Calculated properties

Task: estimate the DFT (PBEsol) result for InScSiGeO$_7$ in P1.
Answer: harmonic average of the effective mass of holes over crystal directions 2.007 m₀, G$_{VRH}$ 54.52 GPa, Hill Young's modulus E$_H$ 145.0 GPa and maximum zone-centre vibrational frequency of the computational cell 1053 cm⁻¹